Simulation summary

Q: What does DD-r2SCAN give for the Si–Si complex ($\mathrm{Si_{Hf}}$–$\mathrm{Si_{Hf}}$) in monoclinic HfO$_2$ (spin state with total moment 1 μB for defect charge -1 and 0 μB for defect charge -2) (remark: one charge is never the lowest (negative U))?
A: The transition level above valence band (-1/-2) is 5.39 eV and the transition level below conduction band (-1/-2) is 1.19 eV.

Q: What does r2SCAN meta-GGA give for the vacancy–H complex ($\mathrm{Va_{Si}}$–$\mathrm{H_{i}}$) in quartz (SiO$_2$) (P3$_2$21) (spin state with total moment 0 μB for defect charge -1 and 1 μB for defect charge -2) (remark: one charge is never the lowest (negative U); this method missed its lab check)?
A: The transition level above valence band (-1/-2) is 3.43 eV and the transition level below conduction band (-1/-2) is 3.18 eV.